{"compound": "gaseous MoCl3(NEt2)", "system": "name: trichloro(diethylamido)molybdenum", "method": "ωB97M-V//ωB97X-D3(BJ)", "Mo 4d share of the orbital emptied by vertical ionization [%]": 60, "Cl 3p share of the orbital emptied by vertical ionization [%]": 30, "N 2p share of the orbital emptied by vertical ionization [%]": 6, "root-mean-square radius of the orbital emptied by vertical ionization [Å]": 1.7}
{"compound": "gaseous MoCl2", "system": "name: molybdenum dichloride", "method": "ωB97M-V//ωB97X-D3(BJ)", "Mo 4d share of the orbital emptied by vertical ionization [%]": 62, "Cl 3p share of the orbital emptied by vertical ionization [%]": 24, "Mo 5s share of the orbital emptied by vertical ionization [%]": 11, "root-mean-square radius of the orbital emptied by vertical ionization [Å]": 1.6}